DFT results

- trigonal AgNiPuO6 (P-31c): r²SCAN+U field gradient Vzz (Ag) -0.32 ×10²¹ V/m², field gradient's asymmetry (Ag) 0.00, field gradient Vzz (Ni) -1.75 ×10²¹ V/m², field gradient's asymmetry (Ni) 0.00, quadrupole coupling size (Ni) 6.85 MHz, highest NQR line (Ni) 3.42 MHz
- rhombohedral YTa6Cl18 (R-3): r²SCAN+rVV10 field gradient Vzz (Y) -0.82 ×10²¹ V/m², field gradient's asymmetry (Y) 0.00, field gradient Vzz (Ta) -16.0 ×10²¹ V/m², field gradient's asymmetry (Ta) 0.01, quadrupole coupling size (Ta) 1223 MHz, highest NQR line (Ta) 262 MHz
- BaCa2VF8 (P2/m): r²SCAN+U field gradient Vzz (Ba) 2.26 ×10²¹ V/m², field gradient's asymmetry (Ba) 0.43, quadrupole coupling size (Ba) 12.9 MHz, highest NQR line (Ba) 6.64 MHz, field gradient Vzz (Ca) 2.50 ×10²¹ V/m², field gradient's asymmetry (Ca) 0.42
- triclinic Ni2Rh3Ir2 (P-1): r²SCAN field gradient Vzz (Ni) 0.98 ×10²¹ V/m², field gradient's asymmetry (Ni) 0.54, quadrupole coupling size (Ni) 3.82 MHz, highest NQR line (Ni) 2.00 MHz
- trigonal KNaPuBr6 (P-31c): r²SCAN+U field gradient Vzz (K) 0.113 ×10²¹ V/m², field gradient's asymmetry (K) 0.83, quadrupole coupling size (K) 0.165 MHz, highest NQR line (K) 0.091 MHz, field gradient Vzz (Na) 0.128 ×10²¹ V/m², field gradient's asymmetry (Na) 0.83
- orthorhombic BaCaCuF6 (Imma): r²SCAN+U field gradient Vzz (Ba) -10.8 ×10²¹ V/m², field gradient's asymmetry (Ba) 0.86, quadrupole coupling size (Ba) 61.5 MHz, highest NQR line (Ba) 34.4 MHz, field gradient Vzz (Ca) -3.43 ×10²¹ V/m², field gradient's asymmetry (Ca) 0.94
- orthorhombic Ti2NbIr (Ama2): r²SCAN field gradient Vzz (Nb) 17.5 ×10²¹ V/m², field gradient's asymmetry (Nb) 0.01, quadrupole coupling size (Nb) 136 MHz, highest NQR line (Nb) 22.6 MHz
- Li3Y3ZrSe8 (R-3m): r²SCAN field gradient Vzz (Li) 0.012 ×10²¹ V/m², field gradient's asymmetry (Li) 0.16, quadrupole coupling size (Li) 0.012 MHz, highest NQR line (Li) 0.006 MHz, field gradient Vzz (Y) 1.11 ×10²¹ V/m², field gradient's asymmetry (Y) 0.25
- Y6CrSb2 (P-62m): r²SCAN+rVV10 field gradient Vzz (Cr) 3.29 ×10²¹ V/m², field gradient's asymmetry (Cr) 0.00, quadrupole coupling size (Cr) 11.9 MHz, highest NQR line (Cr) 5.97 MHz, field gradient Vzz (Sb) -0.02 ×10²¹ V/m²
- BaPr2Ti3O10 (Cmcm): r²SCAN field gradient Vzz (Ba) -17.9 ×10²¹ V/m², field gradient's asymmetry (Ba) 0.38, quadrupole coupling size (Ba) 102 MHz, highest NQR line (Ba) 52.2 MHz
- orthorhombic Mg4GaSn3 (Pmm2): r²SCAN field gradient Vzz (Ga) -1.92 ×10²¹ V/m², field gradient's asymmetry (Ga) 0.90, quadrupole coupling size (Ga) 7.96 MHz, highest NQR line (Ga) 4.49 MHz
- tetragonal VMnCo2 (P4/mmm): r²SCAN field gradient Vzz (V) 0.52 ×10²¹ V/m², field gradient's asymmetry (V) 0.00, quadrupole coupling size (V) 0.656 MHz, highest NQR line (V) 0.141 MHz, field gradient Vzz (Mn) -2.18 ×10²¹ V/m², field gradient's asymmetry (Mn) 0.00
- tetragonal FeNiRh2 (P4/mmm): r²SCAN field gradient Vzz (Fe) -1.72 ×10²¹ V/m², field gradient's asymmetry (Fe) 0.00, field gradient Vzz (Ni) -0.61 ×10²¹ V/m², field gradient's asymmetry (Ni) 0.00, quadrupole coupling size (Ni) 2.40 MHz, highest NQR line (Ni) 1.20 MHz
- monoclinic NaMoF4 (P2_1/c): r²SCAN+U field gradient Vzz (Na) -0.70 ×10²¹ V/m², field gradient's asymmetry (Na) 0.30, quadrupole coupling size (Na) 1.77 MHz, highest NQR line (Na) 0.898 MHz, field gradient Vzz (Mo) 5.20 ×10²¹ V/m², field gradient's asymmetry (Mo) 0.17
- orthorhombic CaBiMgO4 (Imma): r²SCAN field gradient Vzz (Ca) 1.58 ×10²¹ V/m², field gradient's asymmetry (Ca) 0.80, quadrupole coupling size (Ca) 1.56 MHz, highest NQR line (Ca) 0.310 MHz, field gradient Vzz (Bi) -26.4 ×10²¹ V/m², field gradient's asymmetry (Bi) 0.66
- hexagonal Y2CuAl3 (P6_3/mmc): r²SCAN field gradient Vzz (Y) 3.75 ×10²¹ V/m², field gradient's asymmetry (Y) 0.00, field gradient Vzz (Cu) 1.47 ×10²¹ V/m², field gradient's asymmetry (Cu) 0.00, quadrupole coupling size (Cu) 7.81 MHz, highest NQR line (Cu) 3.91 MHz
- monoclinic Sc2Mo4Al3C3 (C2/c): r²SCAN field gradient Vzz (Sc) 1.41 ×10²¹ V/m², field gradient's asymmetry (Sc) 0.87, quadrupole coupling size (Sc) 7.51 MHz, highest NQR line (Sc) 1.48 MHz
- delafossite LuAgO2: r²SCAN field gradient Vzz (Ag) -20.1 ×10²¹ V/m², field gradient's asymmetry (Ag) 0.00, field gradient Vzz (Lu) 23.0 ×10²¹ V/m², field gradient's asymmetry (Lu) 0.00, quadrupole coupling size (Lu) 1937 MHz, highest NQR line (Lu) 415 MHz
- monoclinic Ca2CoPoO6 (P2_1/c): r²SCAN+U field gradient Vzz (Ca) -2.64 ×10²¹ V/m², field gradient's asymmetry (Ca) 0.40, quadrupole coupling size (Ca) 2.60 MHz, highest NQR line (Ca) 0.549 MHz, field gradient Vzz (Co) 8.78 ×10²¹ V/m², field gradient's asymmetry (Co) 0.33
- tetragonal CsTlGeI4 (I4mm): r²SCAN+rVV10 field gradient Vzz (Ge) 0.42 ×10²¹ V/m², field gradient's asymmetry (Ge) 0.00, quadrupole coupling size (Ge) 1.97 MHz, highest NQR line (Ge) 0.329 MHz
- hexagonal Mg2PdGa3 (P6_3/mmc): r²SCAN field gradient Vzz (Mg) 0.48 ×10²¹ V/m², field gradient's asymmetry (Mg) 0.00, quadrupole coupling size (Mg) 2.29 MHz, highest NQR line (Mg) 0.686 MHz, field gradient Vzz (Pd) -2.23 ×10²¹ V/m², field gradient's asymmetry (Pd) 0.00
- monoclinic Ca5Ga2Sn5 (C2/m): r²SCAN field gradient Vzz (Ga) 5.79 ×10²¹ V/m², field gradient's asymmetry (Ga) 0.32, quadrupole coupling size (Ga) 23.9 MHz, highest NQR line (Ga) 12.2 MHz
- monoclinic Sr3Sn2MoO9 (C2/m): r²SCAN+U field gradient Vzz (Sn) -3.62 ×10²¹ V/m², field gradient's asymmetry (Sn) 0.13, field gradient Vzz (Mo) -7.98 ×10²¹ V/m², field gradient's asymmetry (Mo) 0.08, quadrupole coupling size (Mo) 4.24 MHz, highest NQR line (Mo) 1.27 MHz
- orthorhombic FeSbS (Pbca): r²SCAN field gradient Vzz (Fe) -6.43 ×10²¹ V/m², field gradient's asymmetry (Fe) 0.14, field gradient Vzz (Sb) 35.6 ×10²¹ V/m², field gradient's asymmetry (Sb) 0.18, quadrupole coupling size (Sb) 467 MHz, highest NQR line (Sb) 139 MHz
- tetragonal Y3FePt12 (P4/mmm): r²SCAN field gradient Vzz (Fe) -1.44 ×10²¹ V/m², field gradient's asymmetry (Fe) 0.00
- triclinic US4I (P-1): r²SCAN+rVV10 field gradient Vzz (I) 40.7 ×10²¹ V/m², field gradient's asymmetry (I) 0.31, quadrupole coupling size (I) 678 MHz, highest NQR line (I) 200 MHz
- Ba2Mg3In4Ga (P-4m2): r²SCAN field gradient Vzz (Ba) -3.75 ×10²¹ V/m², field gradient's asymmetry (Ba) 0.77, quadrupole coupling size (Ba) 21.4 MHz, highest NQR line (Ba) 11.7 MHz, field gradient Vzz (Ga) -1.97 ×10²¹ V/m², field gradient's asymmetry (Ga) 0.00
- monoclinic RbTlCdBr4 (P2_1/m): r²SCAN+rVV10 field gradient Vzz (Cd) 2.85 ×10²¹ V/m², field gradient's asymmetry (Cd) 0.41
- orthorhombic CaSbO2I (Cmcm): r²SCAN field gradient Vzz (I) 9.28 ×10²¹ V/m², field gradient's asymmetry (I) 0.35, quadrupole coupling size (I) 154 MHz, highest NQR line (I) 45.3 MHz
- orthorhombic KPb2AcCl8 (Pmmm): r²SCAN+rVV10 field gradient Vzz (K) 0.40 ×10²¹ V/m², field gradient's asymmetry (K) 0.04, quadrupole coupling size (K) 0.589 MHz, highest NQR line (K) 0.295 MHz, field gradient Vzz (Pb) -7.97 ×10²¹ V/m², field gradient's asymmetry (Pb) 0.84
- orthorhombic CrMn3N (Pmn2_1): r²SCAN field gradient Vzz (Cr) -4.73 ×10²¹ V/m², field gradient's asymmetry (Cr) 0.01, quadrupole coupling size (Cr) 17.2 MHz, highest NQR line (Cr) 8.58 MHz, field gradient Vzz (N) -1.66 ×10²¹ V/m², field gradient's asymmetry (N) 0.02
- triclinic C10H8Cl3N3OS (P-1): r²SCAN+rVV10 field gradient Vzz (O) -18.9 ×10²¹ V/m², field gradient's asymmetry (O) 0.86, quadrupole coupling size (O) 11.7 MHz, highest NQR line (O) 3.17 MHz, field gradient Vzz (S) 20.6 ×10²¹ V/m², field gradient's asymmetry (S) 0.26